First-principles data

1. RuCoAl2(110) surface (space group P4/mmm, no. 123), 6.2 Å thick: LDA (VWN) density of states within about 0.2 eV of the Fermi level 1.134 states/eV per atom
2. Sr2FeO3Cl(100) surface (space group P4/nmm, no. 129), 5.8 Å thick: DFT (PBEsol) (remark: not the ground state) density of states within about 0.2 eV of the Fermi level 0.198 states/eV per atom
3. FeB-type TiSi (space group Pnma), (010) surface, 5.5 Å film: PW91 density of states within about 0.2 eV of the Fermi level 0.599 states/eV per atom
4. rock-salt YS (space group Fm-3m), (001) surface, 16.4 Å film: r2SCAN meta-GGA density of states within about 0.2 eV of the Fermi level 0.394 states/eV per atom
5. α-ThSi2-type LaSi2(100) surface, 8.5 Å thick: r2SCAN+SOC (remark: doubtful) density of states within about 0.2 eV of the Fermi level 0.648 states/eV per atom
6. rutile VO2(001) surface (space group P42/mnm, no. 136), 5.7 Å thick: DFT (PBE) density of states within about 0.2 eV of the Fermi level 0.501 states/eV per atom, spin polarisation near the Fermi level 99.23 %, largest spin moment on one atom 0.836 μB
7. VSn2(010) surface (space group Fddd, no. 70), 4.7 Å thick: r2SCAN meta-GGA density of states within about 0.2 eV of the Fermi level 0.857 states/eV per atom
8. D022 Pd3In: DFT (PBEsol) (remark: doubtful) density of states within about 0.2 eV of the Fermi level 0.422 states/eV per atom
9. Y2AlSi2(100) surface (space group Immm, no. 71), 8.1 Å thick: r2SCAN meta-GGA (remark: doubtful) density of states within about 0.2 eV of the Fermi level 0.554 states/eV per atom
10. TiIrSi(010) surface (space group Pnma, no. 62), 3.8 Å thick: DFT-LDA density of states within about 0.2 eV of the Fermi level 0.895 states/eV per atom
11. TiW3 (space group C2/m), (100) surface, 13.4 Å film: DFT (PBEsol) density of states within about 0.2 eV of the Fermi level 0.868 states/eV per atom
12. ReRh, (110) slab, roughly 10 Å in thickness, corresponding to a {100} face of the cubic parent: PW91 density of states within about 0.2 eV of the Fermi level 1.243 states/eV per atom
13. hcp Cu (space group P63/mmc), (0001) surface, 4.2 Å film: DFT (PBEsol) (remark: doubtful) density of states within about 0.2 eV of the Fermi level 0.355 states/eV per atom
14. PtSeTe (space group P3m1, no. 156): DFT-LDA density of states within about 0.2 eV of the Fermi level 0.333 states/eV per atom, mean Fermi velocity 5.396 10⁵ m/s
15. CuSnO2 (space group P4mm, no. 99): PBE+U (remark: doubtful) density of states within about 0.2 eV of the Fermi level 0.406 states/eV per atom, mean Fermi velocity 3.491 10⁵ m/s
16. fcc Pt(111) surface, 11.4 Å thick: DFT (PBE) density of states within about 0.2 eV of the Fermi level 1.988 states/eV per atom
17. NbMo(010) surface (space group Cmmm, no. 65), 13.8 Å thick: AM05 density of states within about 0.2 eV of the Fermi level 0.817 states/eV per atom
18. Ti2Ag (space group I4/mmm), (110) surface, 16.1 Å film: LDA (VWN) density of states within about 0.2 eV of the Fermi level 1.201 states/eV per atom
19. CoPdSi2 (space group P21/m, no. 11): AM05 density of states within about 0.2 eV of the Fermi level 0.324 states/eV per atom
20. TiTaAl2(110) surface (space group Pmmm, no. 47), 4.6 Å thick: DFT (PBE) density of states within about 0.2 eV of the Fermi level 1.244 states/eV per atom
21. CoNiSi2 (space group Pmn21), (100) surface, 4.8 Å film: DFT (PBE) density of states within about 0.2 eV of the Fermi level 0.594 states/eV per atom
22. CuCrF4(100) surface (space group Cmmm, no. 65), 6.8 Å thick: DFT (PBE) density of states within about 0.2 eV of the Fermi level 0.639 states/eV per atom, spin polarisation near the Fermi level 43.84 %, largest spin moment on one atom 2.817 μB
23. PtCuAl4(100) surface (space group I422, no. 97), 9.1 Å thick: DFT (PBEsol) (remark: doubtful) density of states within about 0.2 eV of the Fermi level 0.340 states/eV per atom
24. Zr3Ga2(100) surface (space group P4/mbm, no. 127), 10.9 Å thick: DFT (PBE) density of states within about 0.2 eV of the Fermi level 1.246 states/eV per atom
25. PtNiGe2(010) surface (space group Pmc21, no. 26), 6.1 Å thick: DFT (PBE) density of states within about 0.2 eV of the Fermi level 0.626 states/eV per atom
26. Au3Zn (space group Pm-3m), (111) surface, 7.0 Å film: DFT (PBEsol) (remark: doubtful: the k-mesh, or the interpolation on it, may be too coarse) density of states within about 0.2 eV of the Fermi level 0.343 states/eV per atom
27. Pt3In5Ga (space group I-4m2): AM05 density of states within about 0.2 eV of the Fermi level 0.420 states/eV per atom
28. CoPtSi2(100) surface (space group Pmn21, no. 31), 8.6 Å thick: DFT (PBEsol) density of states within about 0.2 eV of the Fermi level 0.516 states/eV per atom
29. Ti2SiGe (space group C2/m, no. 12): PW91 density of states within about 0.2 eV of the Fermi level 0.529 states/eV per atom, mean Fermi velocity 3.398 10⁵ m/s
30. In(10-10) surface (space group P63/mmc, no. 194), 5.7 Å thick: PBE+rVV10L density of states within about 0.2 eV of the Fermi level 0.488 states/eV per atom
31. Nb, (001) film, about 12 Å thick, with Fe for the outermost Nb: DFT (PBE) density of states within about 0.2 eV of the Fermi level 1.411 states/eV per atom, spin polarisation near the Fermi level -17.10 %, largest spin moment on one atom 2.358 μB
32. LaPtNiSi2(100) surface (space group I4mm, no. 107), 8.3 Å thick: DFT (PBEsol) density of states within about 0.2 eV of the Fermi level 0.569 states/eV per atom